Zn-site Cd (CdZn) in antiperovskite Co3ZnC (25% Cd substitution) was studied in PBEsol+DMFT, where its maximum dynamically screened moment of a d shell in the paramagnetic state equals 0.393 μB and its largest unscreened (instantaneous) d-shell local moment equals 1.444 μB.
Y2Cu2Ga(010) surface [C2/c, #15] (5.4 Å thick layer) was studied in HSE06, where its electronic DOS in a window of about ±0.2 eV centered on the Fermi energy equals 0.666 states/eV per atom.
Within HSE06, the (010) surface of Tl5BiSe4 [C2/m] (4.3 Å film) is found to have an E_vac − E_CBM of 2.6 eV.
Within HSE06, Sr2UCu2S5 [C2/m, #12] is found to have a calculated band-gap energy of 1.5 eV.
Within GFN1-xTB (tight binding), Si2C3 [Cm, #8] is found to have an average volume per atom of 10 Å³ per atom.
N-site O (ON) (site 3 of 4) in InAl2N2P [Cm, #8] (1/12 substitution) was studied in r2SCAN+D3(BJ), where its calculated largest energy gap near the Fermi level equals 0.353 eV and its calculated electronic gap between occupied and empty levels equals 0.000 eV.
Within PBEsol, HfCoPdIn [F-43m] is found to have a cell length a of 6.339 angstrom.
Within r²SCAN, a film with its surfaces parallel to the (001) planes of Ti4Nb2Mo (t_film ≈ 12 Å, surface ∥ parent {11-20}_hex) is found to have an electronic DOS in a window of about ±0.2 eV centered on the Fermi energy of 1.340 states/eV per atom.
Within HSEsol, Cu3AsS4 [Fmm2] is found to have a calculated band-gap energy of 0.7 eV. Measurements on Cu3AsS4 (enargite, Pmn21) find a band gap of 1.3 eV.
Within HSE06, a neutral N interstitial defect (N_i) in Ni5Si [Cmmm, #65] (36-atom host supercell) (remark: doubtful) is found to have a total spin moment m_s of the cell of 16.87 μB.
Within r²SCAN, the (110) surface of TiV2Ir [Ama2] (9.8 Å film) is found to have an electronic DOS in a window of about ±0.2 eV centered on the Fermi energy of 1.051 states/eV per atom.
In4Nb2VPO16 [Imm2] was studied in PBEsol, where its ΔH_f equals -2.1 eV per atom.
Within PBEsol, Te substituting for P in RuPSe [P21/c] (12.5% Te) is found to have a calculated electronic gap between occupied and empty levels of 0.000 eV.
La3ScSn12 [P4/mmm, #123] was studied in AM05, where its electronic DOS in a window of about ±0.4 eV centered on the Fermi energy equals 0.581 states/eV per atom.
Within TM, vanadium-site Te (Te_V) in Sr3V2O8 [R-3m, #166] (1/4 substitution) (remark: doubtful) is found to have a total spin moment m_s of the cell of 0.440 μB and a highest spin moment of any atom of 0.087 μB.
LaH2F [P63mc, #186] was studied in HSE06, where its average volume per atom equals 13 Å³ per atom.